DFT results

With r2SCAN, we obtain for MnCu5 (Cmmm) a ħω_p of 7.16 eV, a root-mean-square Fermi velocity of 8.35 ×10⁵ m/s, a bulk resistivity × electron mean free path of 8.72 ×10⁻¹⁶ Ω m², a plasma frequency along the direction where it is lowest of 6.94 eV, a maximum plasma energy ħω_p of 7.37 eV and a ρ0λ along the best axis of 8.25 ×10⁻¹⁶ Ω m².